Crystal & Symmetry & Case & Theory & Remark & Effective mass of electrons [m_e] \\
\hline
C6N6O3 & P21 & +2.25% biaxial strain in the (001) plane, other dimensions held & PBEsol+D3 & doubtful: the differences between the cells may be largely numerical noise or rounding & 2.96 \\
Ag2GeS3 & Cc & -1.5% biaxial strain in the (001) plane & r²SCAN & - & 0.16 \\
TeAsI & C2/m, #12 & - & vdW-DF & - & 0.33 \\
Zn2TiTe4 & I-42m & - & LDA & doubtful: the gap is so narrow that the bands may be inverted & 0.39 \\
Cs2MnF4 & I4/mmm & - & r²SCAN & not the ground state & 0.44 \\
NaHg$_{2}$AlS$_{4}$ & I$\bar{4}$2m, #121 & - & GGA-PBEsol & - & 0.15 \\
IBr3 & P-1 & at 2 GPa & r2SCAN+D3(BJ) & doubtful & 0.30 \\
xenon(II) fluoride (XeF$_{2}$) & I4/mmm, #139 & uniaxial strain ε = +1.5% along [001] & rVV10 & - & 1.28 \\